Formula	System	Theory	Remark	Initial-state Zn 1s core-level binding energy shift relative to the Zn average in the defect-free film [eV]	Zn 1s BE shift (initial state only, same atom, defective minus pristine) [eV]
amorphous InGaZnO4 of low density (5.24 g/cm³)	Zn atom (bonded to 4 O; 3.73 Å from the defect) at an O vacancy (charge 0; the missing O was bonded to 2 In and 1 Ga; nearest metals In at 2.4 Å, In at 2.5 Å, Ga at 3.1 Å, Ga at 3.4 Å and In at 3.5 Å)	r²SCAN	not checked against measurements; a learned potential made the glass; with the core hole its sign may differ	0.09	0.10